Simulation summary

With DFT (PBEsol), we obtain for the (001) surface of V4GaS8 in F-43m (4.9 Å film) a largest atomic spin magnetic moment of 0.740 μB.
Calculations on N substituting for O (next to 1 Hf and 1 Ti) in HfGeTi2O8 in P3 (4.17% N) with DFT (r2SCAN) (remark: doubtful) yield a largest atomic spin magnetic moment of 0.592 μB.
With DFT (r2SCAN), we obtain for the neutral Sb_i defect in SbPbBiO6 in P312, No. 149 (cell size N_atoms = 27) a largest atomic spin magnetic moment of 0.071 μB.
With DFT (r2SCAN), we obtain for BaEuO2 in P4/mmm, No. 123 a largest atomic spin magnetic moment of 6.749 μB.